the reaction MoO2I2(g) + 3 HCOOH(g) → Mo(s) + 3 CO2(g) + 2 H2O(g) + 2 HI(g) / ωB97M(2) with measured sublimation enthalpies (remark: the same calculation in ωB97M-V missed its lab check) / enthalpy change of the reaction at 298 K -0.45 eV
reaction 1/2 [RuF5]2(g) + 5/8 Si2H6(g) → Ru(s) + 5/4 SiF4(g) + 15/8 H2(g) / ωB97M(2) with measured sublimation enthalpies (remark: the same calculation in ωB97M-V missed its lab check) / enthalpy change of the reaction at 298 K -11.30 eV